Crystal; Symmetry; System; Theory; Remark; Result; observed
Mo3WSe4Te4; P3m1; applied [1-100]–[11-20] shear of +1.12%; SevenNet-l3i5+D3(BJ) (machine-learned potential); without LO-TO splitting; highest Γ-point phonon frequency 327 cm⁻¹; -
hcp Co; P6_3/mmc; applied [1-100]–[0001] shear of +4.5%; DFT-HSE06; doubtful: it relaxed to a cell whose proportions differ from the given one's by over 8%; net magnetization 1.92 μ_B/atom; unstrained Co (P63/mmc): saturation moment per atom = 1.7 μB (bulk)
Pd3Ta; Fmmm; -; PBEsol+DMFT; -; "largest paramagnetic-state d-shell local moment at long times 0.011 μ_B; maximum short-time (τ = 0) d-shell moment 0.771 μ_B; effective mass enhancement 1.014"; -
Pb2O3; P2_1/c; -; DFT (LDA); doubtful: it includes the strain energy of another functional's geometry; E_form -1.28 eV per atom; formation enthalpy = -491.7 kJ/mol (298 K)